Computed values

Task: estimate the PBEsol ΔSCF on r2SCAN+rVV10 geometries result for a surface Co atom (bonded to 9 Co, and to 2 C and Mo of the adsorbate; 0.2 Å above the adsorbate-free surface's top heavy atom) beside intact adsorbed Mo(CO)6 on pristine Co(0001) (areal coverage of 1.19 per square nanometer) (remark: its lab check passed, but had no case like this; at best metastable, as a reacted form is lower; about the mean of a spin-split line).
Answer: Co 2p3/2 BE shift from the substrate signal -0.09 eV